r²SCAN run on RbMgAsBr3Cl3 (space group P1) (remark: doubtful) finished: harmonic average of the effective mass of holes over crystal directions = 5.769 m_e
GLLB-SC run on ordered Ge2.5Si0.5N4 (space group R-3m) (remark: doubtful) finished: harmonic average of the effective mass of holes over crystal directions = 1.105 m_e
r²SCAN run on LiPbP (space group P4/nmm) finished: harmonic average of the effective mass of holes over crystal directions = 0.161 m_e
MVS run on Sc3LuS4F4 (space group I4mm) finished: harmonic average of the effective mass of holes over crystal directions = 0.521 m_e
DFT-LDA run on ordered Ga0.5Al0.5N (space group P3m1), at 12 GPa finished: harmonic average of the effective mass of holes over crystal directions = 0.772 m_e
r²SCAN run on Zn3BeS4 (space group I-42m) finished: harmonic average of the effective mass of holes over crystal directions = 0.449 m_e, highest zone-center phonon frequency of the computed cell = 514.7 cm-1
r²SCAN run on Bi2SrBa2 (space group P-3m1) finished: harmonic average of the effective mass of holes over crystal directions = 0.224 m_e
GGA-PBEsol run on Rb2AsPS4 (space group P1) (remark: doubtful) finished: harmonic average of the effective mass of holes over crystal directions = 1.839 m_e